DFT results

At the DD-r2SCAN level, Cl at the C position in 4H-CSi (at the h site of C, total magnetic moment 1 μ_B for q = +2 and 0 μ_B for q = +1) (remark: the spin is unsure; such values missed their lab check) shows an emission width at 0 K (electron capture at charge +2) of 0.32 eV and an emission width at 0 K (hole capture at charge +1) of 0.48 eV.

According to DD-r2SCAN, K at the Ga position in wurtzite GaN in P6_3mc (total magnetic moment 1 μB for q = -1 and 0 μB for q = -2) (remark: such values missed their lab check) has an emission width at 0 K (electron capture at charge -1) of 0.42 eV and an emission width at 0 K (hole capture at charge -2) of 0.38 eV.

According to HISS, vanadium at the Hf position in monoclinic HfO2 (total magnetic moment 2 μB for q = -1 and 3 μB for q = -2) (remark: the host also self-traps holes; such values missed their lab check) has an emission width at 0 K (hole capture at charge -2) of 0.56 eV.

According to HSE, interstitial Cd in diamond cubic Si in Fd-3m (net spin 0 μB at charge +2 and 1 μB at charge +1) (remark: one charge is never the lowest (negative U); such values missed their lab check) has an emission width at 0 K (electron capture at charge +2) of 0.04 eV and an emission width at 0 K (hole capture at charge +1) of 0.04 eV.

At the DD-r2SCAN level, O at the N position in β-N4Si3 (N site surrounded by 3 Si atoms averaging 1.74 Å away, m_tot(q = -2) = 1 μB, m_tot(q = -3) = 0 μB, q = -2 not in its ground-state configuration) (remark: it has rearranged away from the named sites; one charge is never the lowest (negative U); such values missed their lab check) shows an emission width at 0 K (electron capture at charge -2) of 0.62 eV and an emission width at 0 K (hole capture at charge -3) of 0.62 eV.

According to HISS, an oxygen–silicon divacancy in alpha-quartz O2Si (M_tot = 0 μ_B at q = +2, M_tot = 1 μ_B at q = +1, metastable state at q = +1) (remark: one charge is never the lowest (negative U); such values missed their lab check) has an emission width at 0 K (electron capture at charge +2) of 0.78 eV and an emission width at 0 K (hole capture at charge +1) of 0.74 eV.